Simulation summary

1. the reaction Si2H6* + F* → SiH3SiH2* + HF* on Si-terminated Mo3Si(110) precovered with 14.8 F per nm², 1.35 nm² cell: harmonic transition-state theory on rev-vdW-DF2 (remark: this method missed its lab check on clean surfaces' barriers; the surface itself rearranges; the layer rearranges into a lower form than its reference; it may split as it lands; the layer has a lower arrangement that the search missed; the barrier may be too high, as the path starts above the reactants' lowest state; the layer rearranges into a higher form than its reference, and a lower one may exist; may include a further rebuilding of the surface) lg(k<sub>f</sub>/s⁻¹) at 200 °C, site-normalised, unit coverages -10.6, lg(k<sub>f</sub>/s⁻¹) at 300 °C, site-normalised, unit coverages -6.8, lg(k<sub>f</sub>/s⁻¹) at 400 °C, site-normalised, unit coverages -4.2
2. the reaction cyclo[CH(O)CHCHCHCH]* → (Cp)* + O* on Rh(100): harmonic transition-state theory on RPBE//rev-vdW-DF2 log10 of the rate constant of the forward reaction in s⁻¹ at 200 °C 6.0, log10 of the rate constant of the forward reaction in s⁻¹ at 300 °C 7.3, log10 of the rate constant of the forward reaction in s⁻¹ at 400 °C 8.3, 300 °C reverse rate constant per site at unit coverages, log10(k/s⁻¹) -1.1
3. the reaction Al(CH2CHCH2)(N(CH3)2)* → Al(CH2CHCH2)* + N(CH3)2* on Al-terminated NiAl(100): harmonic transition-state theory on rev-vdW-DF2 (remark: this method missed its lab check on barriers) log10 of the rate constant of the forward reaction in s⁻¹ at 200 °C 4.7, log10 of the rate constant of the forward reaction in s⁻¹ at 300 °C 6.2, log10 of the rate constant of the forward reaction in s⁻¹ at 400 °C 7.2, 300 °C reverse rate constant per site at unit coverages, log10(k/s⁻¹) 5.9
4. surface reaction MoO<sub>2</sub>Br<sub>2</sub>(ads) + Al(ads) → MoO<sub>2</sub>Br(ads) + AlBr(ads) on Mo(321) bearing 5.4 preadsorbed Al per nm², 1.11 nm² cell: harmonic transition-state theory on rev-vdW-DF2 (remark: this method missed its lab check on clean surfaces' barriers; it may split as it lands; may be too fast, as any rise to the separated fragments isn't counted) lg(k<sub>f</sub>/s⁻¹) at 200 °C, site-normalised, unit coverages 9.3, lg(k<sub>f</sub>/s⁻¹) at 300 °C, site-normalised, unit coverages 9.9, lg(k<sub>f</sub>/s⁻¹) at 400 °C, site-normalised, unit coverages 10.3
5. Ti(CH<sub>3</sub>)Cl<sub>3</sub>* → TiCl<sub>3</sub>* + CH<sub>3</sub>* on Si/Ti-terminated Ti<sub>5</sub>Si<sub>3</sub>(0001): harmonic transition-state theory on rev-vdW-DF2 (remark: this method missed its lab check on barriers; the program warned about an electronic state; a stray imaginary mode, so a lower structure may lie near; it probably has a faster way to split) log10 of the rate constant of the forward reaction in s⁻¹ at 200 °C 11.5, log10 of the rate constant of the forward reaction in s⁻¹ at 300 °C 11.8, log10 of the rate constant of the forward reaction in s⁻¹ at 400 °C 12.0, 300 °C reverse rate constant per site at unit coverages, log10(k/s⁻¹) -5.4
6. the reaction Al(N(CH3)2)(acac)* → Al(N(CH3)2)* + acac* on Al/Cu-terminated θ-CuAl2(101), acac: acetylacetonate: harmonic transition-state theory on optB88-vdW//rev-vdW-DF2 (remark: the same calculation in rev-vdW-DF2 missed its lab check on barriers; DFT didn't follow the whole path) log10 of the rate constant of the forward reaction in s⁻¹ at 200 °C -2.5, log10 of the rate constant of the forward reaction in s⁻¹ at 300 °C 0.3, log10 of the rate constant of the forward reaction in s⁻¹ at 400 °C 2.3, 300 °C reverse rate constant per site at unit coverages, log10(k/s⁻¹) 6.4
7. dissociation of adsorbed CCCHO into adsorbed CHCC and O on Ir(100): harmonic transition-state theory on r²SCAN+rVV10//rev-vdW-DF2 (remark: the same calculation in rev-vdW-DF2 missed its lab check on barriers) log10 of the rate constant of the forward reaction in s⁻¹ at 200 °C 3.1, log10 of the rate constant of the forward reaction in s⁻¹ at 300 °C 4.9, log10 of the rate constant of the forward reaction in s⁻¹ at 400 °C 6.1, 300 °C reverse rate constant per site at unit coverages, log10(k/s⁻¹) 7.7
8. reaction Al(N(CH3)2)(MeCp)* → Al(MeCp)* + N(CH3)2* on Al-terminated D023-ZrAl3(110): harmonic transition-state theory on rev-vdW-DF2 (remark: this method missed its lab check on barriers) log10 of the rate constant of the forward reaction in s⁻¹ at 200 °C 4.9, log10 of the rate constant of the forward reaction in s⁻¹ at 300 °C 6.4, log10 of the rate constant of the forward reaction in s⁻¹ at 400 °C 7.4, 300 °C reverse rate constant per site at unit coverages, log10(k/s⁻¹) 5.1
9. F atom transfer from adsorbed AlFI to the Al-terminated Ni<sub>2</sub>Al<sub>3</sub>(10-11) surface, leaving AlI*: harmonic transition-state theory on optB88-vdW//rev-vdW-DF2 (remark: the same calculation in rev-vdW-DF2 missed its lab check on barriers) log10 of the rate constant of the forward reaction in s⁻¹ at 200 °C 8.3, log10 of the rate constant of the forward reaction in s⁻¹ at 300 °C 9.0, log10 of the rate constant of the forward reaction in s⁻¹ at 400 °C 9.5, 300 °C reverse rate constant per site at unit coverages, log10(k/s⁻¹) 7.2
10. reaction Ru(CH2CHCHCH2)(PhEt)* → Ru(CH2CHCHCH2)* + PhEt* on Ru(10-15) precovered with 5.9 NH per nm², 1.69 nm² cell, PhEt: ethylbenzene: harmonic transition-state theory on rev-vdW-DF2 (remark: this method missed its lab check on clean surfaces' barriers; the layer rearranges into a higher form than its reference, and a lower one may exist; the barrier may be far too high, as the path may not begin at the reactant's lowest pose; the search may have missed a lower arrangement of the layer; may be too fast, as any rise to the separated fragments isn't counted) log10 of the rate constant of the forward reaction in s⁻¹ at 200 °C 2.9, log10 of the rate constant of the forward reaction in s⁻¹ at 300 °C 4.7, log10 of the rate constant of the forward reaction in s⁻¹ at 400 °C 6.0
11. ligand dissociation (Al(CH<sub>3</sub>CH(CH<sub>2</sub>)CH<sub>3</sub>)3Cl* → Al(CH<sub>3</sub>CH(CH<sub>2</sub>)CH<sub>3</sub>)2Cl* + CH<sub>3</sub>CH(CH<sub>2</sub>)CH<sub>3</sub>*) on the Al/Ru termination of RuAl(110): harmonic transition-state theory on rev-vdW-DF2 (remark: this method missed its lab check on barriers; a lower path, on which other bonds change too, may exist) log10 of the rate constant of the forward reaction in s⁻¹ at 200 °C 6.6, log10 of the rate constant of the forward reaction in s⁻¹ at 300 °C 7.8, log10 of the rate constant of the forward reaction in s⁻¹ at 400 °C 8.7, 300 °C reverse rate constant per site at unit coverages, log10(k/s⁻¹) -4.5
12. the reaction Mo(N(CH3)2)2* → Mo(CH3NCH2)(N(CH3)2)* + H* on Mo/Si-terminated tetragonal MoSi2(110): harmonic transition-state theory on RPBE//rev-vdW-DF2 (remark: the barrier may be too low, as DFT didn't follow the whole path) log10 of the rate constant of the forward reaction in s⁻¹ at 200 °C 5.9, log10 of the rate constant of the forward reaction in s⁻¹ at 300 °C 7.1, log10 of the rate constant of the forward reaction in s⁻¹ at 400 °C 7.9, 300 °C reverse rate constant per site at unit coverages, log10(k/s⁻¹) 7.2